orthorhombic Y2PtAg in Pmc21
functional: r2SCAN
states at the Fermi level per eV per atom of its element (Y 4d): 0.80
states at the Fermi level per eV per atom of its element (Pt 5d): 0.11
states at the Fermi level per eV per atom of its element (Ag 4d): 0.034

La6RuIrAu2 in P21/c
functional: r2SCAN
states at the Fermi level per eV per atom of its element (La 5d): 0.92
states at the Fermi level per eV per atom of its element (La 4f): 0.091
states at the Fermi level per eV per atom of its element (Ru 4d): 0.21
states at the Fermi level per eV per atom of its element (Ir 5d): 0.14
states at the Fermi level per eV per atom of its element (Au 5d): 0.044

hexagonal Zr2FeCo3 in P63/mmc
functional: r2SCAN
states at the Fermi level per eV per atom of its element (Zr 4d): 0.64
states at the Fermi level per eV per atom of its element (Fe 3d): 0.34
states at the Fermi level per eV per atom of its element (Co 3d): 0.73

La2NiPd3Sn4 in P-4m2
functional: r2SCAN
states at the Fermi level per eV per atom of its element (La 5d): 0.84
states at the Fermi level per eV per atom of its element (La 4f): 0.097
states at the Fermi level per eV per atom of its element (Ni 3d): 0.85
states at the Fermi level per eV per atom of its element (Pd 4d): 0.24
states at the Fermi level per eV per atom of its element (Sn 5s): 0.052
states at the Fermi level per eV per atom of its element (Sn 5p): 0.44

orthorhombic La6Ni3Sn14 in Pmm2
functional: r2SCAN
states at the Fermi level per eV per atom of its element (La 5d): 0.41
states at the Fermi level per eV per atom of its element (La 4f): 0.096
states at the Fermi level per eV per atom of its element (Ni 3d): 0.37
states at the Fermi level per eV per atom of its element (Sn 5s): 0.048
states at the Fermi level per eV per atom of its element (Sn 5p): 0.26

TiNi9As2 in P4/mmm
functional: r2SCAN
states at the Fermi level per eV per atom of its element (Ti 3d): 0.37
states at the Fermi level per eV per atom of its element (Ni 3d): 0.60
states at the Fermi level per eV per atom of its element (As 4s): 0.031
states at the Fermi level per eV per atom of its element (As 4p): 0.52

cubic CeCd3 in Fm-3m
functional: r2SCAN
states at the Fermi level per eV per atom of its element (Ce 5d): 0.64
states at the Fermi level per eV per atom of its element (Ce 4f): 0.59
states at the Fermi level per eV per atom of its element (Cd 4d): 0.008

AlB2-type manganese diboride in P6/mmm
functional: r2SCAN
states at the Fermi level per eV per atom of its element (Mn 3d): 0.15
states at the Fermi level per eV per atom of its element (B 2p): 0.031

monoclinic Ba2LaRhO6 in C2/m
functional: r2SCAN
states at the Fermi level per eV per atom of its element (Ba 5d): 0.073
states at the Fermi level per eV per atom of its element (La 5d): 0.11
states at the Fermi level per eV per atom of its element (La 4f): 0.041
states at the Fermi level per eV per atom of its element (Rh 4d): 2.01
states at the Fermi level per eV per atom of its element (O 2p): 0.24

monoclinic vanadium diselenide in C2/m
functional: r²SCAN+rVV10
states at the Fermi level per eV per atom of its element (V 3d): 1.06
states at the Fermi level per eV per atom of its element (Se 4p): 0.16

tetragonal ordered Sn2.5Ge0.5Sb2 in I4/mmm
functional: r²SCAN+rVV10
states at the Fermi level per eV per atom of its element (Sn 5s): 0.099
states at the Fermi level per eV per atom of its element (Sn 5p): 0.28
states at the Fermi level per eV per atom of its element (Ge 4s): 0.046
states at the Fermi level per eV per atom of its element (Ge 4p): 0.50
states at the Fermi level per eV per atom of its element (Sb 5s): 0.034
states at the Fermi level per eV per atom of its element (Sb 5p): 0.44

NaAgCl5 in C2/c
functional: r²SCAN+rVV10
states at the Fermi level per eV per atom of its element (Ag 4d): 0.21
states at the Fermi level per eV per atom of its element (Cl 3p): 0.088